Simulation summary

monoclinic BiSbTe3 (P2/m), Mg in an interstitial position by the study of a defect (r2SCAN+rVV10, against HSE06's band edges) -> mid-gap defect formation energy in the most favourable chemical-potential limit 0.98 eV, ΔE_f of the interstitial (E_F at mid-gap, μ of the pure element) -0.86 eV
tetragonal ZnNi6Mn (P4/mmm) by DFT (r2SCAN) -> average energy of a set of vacancies 1.73 eV